DFT results

r2SCAN run on amorphous InGaZnO4, Zn atom (neighbours O at 1.92, 1.94, 2.01 and 2.04 Å; nearest metal Ga at 3.24 Å; 2.35 Å from the defect) at an O vacancy (charge +2; the missing O was bonded to 1 In, 1 Ga and 2 Zn; nearest metals Zn at 2.2 Å, Zn at 2.4 Å, In at 2.4 Å, Ga at 3.0 Å and In at 3.6 Å) (remark: such values missed their lab check; a learned potential made the glass; includes a lasting rearrangement of the glass) finished: quadrupole coupling C_Q of ⁶⁷Zn = 30.9 MHz, field-gradient asymmetry η = 0.27